First-principles data

compound & symmetry & theory & remark & E$_f$ [eV atom⁻¹] \\
\hline
InB$_4$P$_5$ & R3m & AM05 & doubtful: it includes the strain energy of another functional's geometry & -0.2 \\
Zn-Co-Al compound ZnCo$_3$Al$_2$ & P4/mmm & SCAN & - & -0.4 \\
Rb4H4TeS3 & Cm & MS1 & doubtful: it includes the strain energy of another functional's geometry & -0.7 \\
copper arsenide (Cu$_4$As) & I4/m & SOGGA11 & - & 0.0 \\
ZrBa$_2$GeO$_6$ & Fm$\bar{3}$m & HSE & doubtful: it includes the strain energy of another functional's geometry & -2.9 \\
MgPb$_3$Se$_2$Te$_2$ & R3m & optB88-vdW & - & -0.7 \\
indium aluminum molybdenum oxide (InAlMo$_2$O$_8$) & P$\bar{3}$m1 & DFT-LDA & doubtful: it includes the strain energy of another functional's geometry & -2.4 \\
AgRhCu3 & P2/m & PET-OMat-S (machine-learned potential) & - & 0.2 \\
VRu3 & Pm-3m & r²SCAN & - & -0.1 \\
Cd-Y-Ag compound CdY$_2$Ag & Fm$\bar{3}$m & DFT-LDA & - & -0.4 \\
LaPdGe$_2$Sn & I4mm & r²SCAN & - & -0.7 \\
Y$_2$TeSeF$_2$ & C2/m & r²SCAN & - & -3.0 \\